First-principles data

| Compound | Space group | Case | Functional | Remark | Formation energy E_f [eV] |
|---|---|---|---|---|---|
| Ni4La2MgGe3 | P-4m2 | V_Ge^{0} (4-fold site), 30-atom cell, from the pure elements | BEEF-vdW | doubtful: it includes the strain energy of another functional's geometry | 2.98 |
| Ti2Ru3Ga | P-3m1 | neutral Ti-on-Ru antisite (next to 1 Ga, 6 Ru and 7 Ti), 36-atom cell, from the pure elements | PET-MAD-S 1.6 (machine-learned potential) | - | 1.67 |
| YSO | Cmce | Cu_i^{0}, 36-atom cell, from the pure elements | PET-OMat-S+D3(BJ) (machine-learned potential) | - | 3.09 |
| Cd2HgSe3 | P21 | neutral Se vacancy (site 2 of 3), 24-atom cell, from the pure elements | r²SCAN | - | 1.85 |
| Ga2Ba5Sb | Fmmm | V_Ba^{0} (site 1 of 3), 32-atom cell, from the pure elements | PBEsol | - | 0.82 |
| SnNi7 | Fm-3m | N_i^{0}, 32-atom cell, Sn-rich | r²SCAN+rVV10 | - | 0.23 |
| KH2N | P21212 | neutral N interstitial, 32-atom cell, from the pure elements | r²SCAN | - | 1.53 |
| ZnCa2BaSe4 | Cmcm | V_Se^{0} (next to 4 Ca), 32-atom cell, from the pure elements | r²SCAN+rVV10 | - | 5.00 |
| H2Ti6O13 | C2/m | neutral O vacancy (site 6 of 7), 42-atom cell, from the pure elements | HSE06 | - | 5.41 |
| Ga2Al2P3Sb | C2 | neutral Sb-on-Al antisite, 32-atom cell, from the pure elements | HSE06 | doubtful: it includes the strain energy of another functional's geometry | 2.92 |
| RhZr6As2 | P31m | V_Zr^{0} (13-fold site), 27-atom cell, from the pure elements | PBEsol | - | 3.03 |
| Nb5ZrN6 | R32 | Nb_Zr^{0}, 48-atom cell, from the pure elements | PBEsol | - | 1.00 |
| NbTa2TiC4 | P4/mmm | V_C^{0} (next to 1 Nb, 4 Ta and 1 Ti), 32-atom cell, from the pure elements | HSE06 | doubtful: it includes the strain energy of another functional's geometry | 0.85 |
| Ni3Co3Fe4 | Pm | V_Fe^{0} (next to 2 Co, 6 Fe and 4 Ni), 40-atom cell, from the pure elements | SevenNet-l3i5 (machine-learned potential) | - | 0.94 |
| ordered ZnSn0.5Si0.5N2 | I-4 | Zn_Si^{0}, 40-atom cell, from the pure elements | optB86b-vdW | doubtful: it includes the strain energy of another functional's geometry | 6.12 |
| Zn5MgO6 | P2 | V_Zn^{0} (site 2 of 3), 24-atom cell, from the pure elements | SevenNet-l3i5 (machine-learned potential) | - | 5.44 |